Q: What does r²SCAN+rVV10 give for C11H11ClN2O (P21)?
A: The minimum hydrogen–nitrogen bond distance d_min is 1.01 Å, the minimum carbon–hydrogen bond distance d_min is 1.08 Å, the minimum carbon–oxygen bond distance d_min is 1.27 Å, the minimum carbon–nitrogen bond distance d_min is 1.34 Å, the nearest-neighbour spacing d(C–C) is 1.39 Å and the minimum carbon–chlorine bond distance d_min is 1.73 Å.